First-principles data

crystal  system  method  remark  result
amorphous SiO2 dried to 1.4 free OH per nm², with strained Si atoms exposed  (tert-butyl)phosphine adsorbed, supercell area of 1.45 nm²  transition-state theory on optB88-vdW//r2SCAN+rVV10  not checked against measurements; one patch of a glass that a learned potential made; the slab has a lower form  Arrhenius activation energy of molecular desorption (250 °C) 1.22 eV; log10 of the rate constant of molecular desorption in s⁻¹ (150 °C) 2.9; log10 of the rate constant of molecular desorption in s⁻¹ (250 °C) 5.7; log10 of the rate constant of molecular desorption in s⁻¹ (350 °C) 7.5; log10 of the rate constant of molecular desorption in s⁻¹ (450 °C) 8.9
NH2/NH-terminated amorphous Si3N4 (4.3 NH2/nm², 4.3 NH/nm²)  bis(ethylcyclopentadienyl)ruthenium adsorbed on a full inhibitor layer of pivalic acid (bound by tBuCOOH + NH2* → C5H9O2* + NH3; 3.4 per nm²), less one molecule per cell,, supercell area of 1.16 nm²  transition-state theory on optB88-vdW//r2SCAN+rVV10  not checked against measurements; one patch of a glass that a learned potential made; the slab has a lower form; with estimated vibrations  Arrhenius activation energy of molecular desorption (250 °C) 1.00 eV; log10 of the rate constant of molecular desorption in s⁻¹ (150 °C) 6.3; log10 of the rate constant of molecular desorption in s⁻¹ (250 °C) 8.6; log10 of the rate constant of molecular desorption in s⁻¹ (350 °C) 10.2